First-principles data

Formula & Space group & System & Method & Remark & Formation energy [eV per atom] & experiment \\
\hline
Ag$_{5}$CuSn$_{2}$ & Pmm2 & - & revTPSS & doubtful: it includes the strain energy of another functional's geometry & -0.04 & - \\
TiNbRu$_{2}$ & P4/mmm & - & AM05 & - & -0.47 & - \\
YScO3 & P63/mmc & - & DFT (PBE) & - & -3.55 & - \\
Ge$_{3}$Si$_{3}$N$_{8}$ & Cc & - & r2SCAN meta-GGA & - & -0.68 & - \\
SnGe3S4 & Pm & - & rev-vdW-DF2 & - & -0.44 & - \\
Bi2SbTe3 & P3m1 & - & optB86b-vdW & doubtful: it includes the strain energy of another functional's geometry & -0.15 & - \\
CrMnPt$_{2}$Cd$_{2}$ & R3m & - & DFT (PBE) & not the ground state & 0.09 & - \\
LiBiO$_{3}$ & R$\bar{3}$c & - & DFT (PBE) & - & -1.20 & - \\
In$_{3}$AlAs$_{4}$ & Pmmm & - & DFT (PBEsol) & - & 0.05 & - \\
CoCu$_{2}$ & Fm$\bar{3}$m & - & DFT (PBEsol) & - & 0.75 & - \\
HfVNb$_{2}$N$_{4}$ & Pmm2 & - & optB88-vdW & doubtful: it includes the strain energy of another functional's geometry & -1.41 & - \\
Mo$_{4}$InS$_{8}$ & F$\bar{4}$3m & - & DFT (PBEsol) & - & -0.84 & - \\
TiPdSi & F222 & - & DFT (PBE) & - & -0.43 & - \\
AuCu3-type YIn$_{3}$ & Pm$\bar{3}$m & - & DFT-LDA & - & -0.54 & - \\
Ti$_{4}$Si$_{3}$Ge & Fmmm & - & r2SCAN meta-GGA & - & -0.50 & - \\
La6ZnSnC2 & P4/mmm & - & DFT (PBEsol) & - & -0.26 & - \\
SnSSe & Cm & Cm-type order, 42% pairs of dissimilar atoms & PBE+D3(BJ) & - & -0.44 & - \\
TaWMo$_{2}$As$_{4}$ & Pmm2 & - & r2SCAN meta-GGA & - & -0.26 & - \\
SrVS$_{3}$ & P6$_{3}$/mmc & - & DFT (PBE) & - & -1.29 & - \\
MoSnS$_{4}$ & P$\bar{6}$m2 & - & DFT-LDA & - & -0.56 & - \\
LaTaO$_{4}$ & Cmmm & - & DFT (PBE) & doubtful: it includes the strain energy of another functional's geometry & -2.98 & - \\
TaFe$_{2}$ & Fd$\bar{3}$m & - & DFT (PBE) & doubtful & -0.19 & TaFe2 (P63/mmc): formation enthalpy = -13.8 kcal/mol (298 K) \\
GeSi$_{5}$C$_{5}$Sn & P3m1 & - & DFT (PBE) & doubtful: it includes the strain energy of another functional's geometry & 0.26 & - \\
GaAlN2 & Cm & - & DFT (PBE) & - & -0.91 & - \\
Hg$_{2}$AsI & R3m & - & PBE+D3(BJ) & - & -0.12 & - \\
InGa$_{3}$O$_{6}$ & Cm & - & RPBE & doubtful: it includes the strain energy of another functional's geometry & -1.51 & - \\
zincblende SiGe & - & - & r2SCAN meta-GGA & doubtful: it includes the strain energy of another functional's geometry & 0.02 & - \\
HfTiNbN$_{3}$ & P3m1 & - & DFT (PBE) & - & -1.50 & - \\
MnCoAgSn & F$\bar{4}$3m & - & DFT-LDA & - & 0.27 & - \\
Li$_{2}$TaNbP$_{2}$I$_{2}$ & P$\bar{6}$m2 & - & DFT (PBEsol) & - & -0.49 & - \\
TiCoGe & P$\bar{6}$2m & - & DFT (PBEsol) & - & -0.67 & - \\
Co$_{3}$Pd & Pmmm & - & r2SCAN meta-GGA & doubtful: it includes the strain energy of another functional's geometry & 0.04 & - \\